Computed values

tetragonal HfAl3 [I4/mmm, No. 139], freestanding (112) thin film (t = 1.17 nm), D0_22 structure, 5 atomic layers thick; r2SCAN meta-GGA; geometry-optimised interlayer separation (layers 1 and 2 from the top) 2.328 Å; geometry-optimised interlayer separation (layers 2 and 3 from the top) 2.353 Å; geometry-optimised interlayer separation (layers 3 and 4 from the top) 2.353 Å